Computed values

F8 Ge1 Sc2 (P4/nmm); r²SCAN+rVV10; total magnetic moment per atom: 0.00 μB/atom